Simulation summary

Q: What does DFT-r2SCAN give for an interstitial phosphorus atom in cubic AuAl$_{2}$ intermetallic (space group Fm$\bar{3}$m) (most stable site, P takes a site of Au and pushes that atom out, P next to 8 Al, host Au displaced off the lattice sites)?
A: The QTAIM atomic charge q(P) is -2.39 e and the Bader atomic volume of phosphorus is 30.4 Å^3.

Task: estimate the DFT-r2SCAN result for an interstitial phosphorus atom in orthorhombic rhodium silicide RhSi (space group Pnma) (another low site, P takes a site of Si and pushes that atom out, P next to 6 Rh and 2 Si, host Si displaced off the lattice sites, 0.07 Å from the nearest ideal Si site).
Answer: QTAIM atomic charge q(P) -0.09 e and Bader atomic volume of phosphorus 13.1 Å^3

Q: What does DFT-r2SCAN give for interstitial P in OsAl (space group Pm-3m) (most stable site, P next to 2 Al and 4 Os)?
A: The QTAIM atomic charge q(P) is -0.78 e and the Bader atomic volume of phosphorus is 12.9 Å^3.

Q: What does DFT-r2SCAN give for cleavage through a sheet of P on N sites in the (10-10) plane of GaN (space group P63mc) (wurtzite structure, 1.51 P per nm² or 1 per 4 primitive cells of the plane, neutral cell, cut between atomic planes 1.84 Å apart, with Ga and N outermost on both sides, with P in the crystal before cleaving)?
A: The QTAIM atomic charge q(P) is -1.07 e, the shortest P-Ga interatomic distance is 2.204 Å and the sheet-normal dilatation is 0.12 Å.

Q: What does DFT-r2SCAN give for Si on In's site next to a vacancy of P in zinc-blende InP (space group F-43m) (charge 0, atom: P with 1 Si at 2.34 Å and 3 In at 2.57 to 2.59 Å, 2.3 Å from the defect) (remark: the vacancy's electrons may be shared out unevenly)?
A: The net Bader charge on P in the ground state is -0.97 e and the Bader charge difference Δq of P (defective minus pristine crystal) is -0.15 e.

Q: What does DFT-r2SCAN give for a single interstitial P atom in a-TaC (relaxed from the largest voids, mean over sites) (remark: a learned potential made the glass)?
A: The net atomic charge of P from Bader analysis, saddle point of the easiest hop is -0.32 e, the atoms-in-molecules (AIM) volume of P at the saddle of the easiest diffusion jump is 16.6 Å^3, the magnetic moment on P at the transition state for the lowest-energy-barrier hop is 0 μB and the closest-atom distance from P at the transition state of the lowest-barrier diffusion hop is 2.01 Å.

Task: estimate the DFT-r2SCAN result for P bound to the Al vacancy in cubic RhAl intermetallic (space group Pm$\bar{3}$m) (P next to 8 Rh and 6 Al).
Answer: QTAIM atomic charge q(P) -0.16 e and Bader atomic volume of phosphorus 12.7 Å^3